Simulation summary

r2SCAN meta-GGA gives the F–C complex (FO–CO) in hafnium zirconate (Pc) (chemically ordered alloy, most stable configuration at every charge state) (remark: not checked against measurements) a defect relaxation volume in charge state -2 at E$_F$ = E$_{VBM}$ of 10.1 Å3 and a relaxation volume (charge state -2, electron reservoir at the CBM) of 5.9 Å3. rev-vdW-DF2 gives H2 adsorbed on bare W(110) (coverage 0.88 per nm², reacted: split into 2 × H (on W), 1 H-H bond opened) (remark: the same calculation in r2SCAN+rVV10 missed its lab check; other products may be lower) an energy of reactive adsorption from the gas phase, negative for exothermic adsorption of -1.40 eV.